DFT results

1. Au4Ti [C2/m, No. 12], gallium-for-gold substitution (GaAu), 1 in 24: r2SCAN+rVV10 substitution energy 0.67 eV
2. VFe4AlSi2 [R-3m], (11-20) surface, 9.8 Å film: r²SCAN average nearest-neighbor distance 2.360 Å, film thickness measured between the outermost atomic centers 8.131 Å, shortest nearest-neighbor distance 2.307 Å
3. ordered Zr0.75Ti0.25FeH [Fmm2, No. 42]: r²SCAN (remark: doubtful) net spin moment 0.35 μ_B/atom
4. IrCr [Cmmm, No. 65], (100) slab, 11.4 Å film: BEEF-vdW (remark: doubtful) net spin moment 0.15 μ_B/atom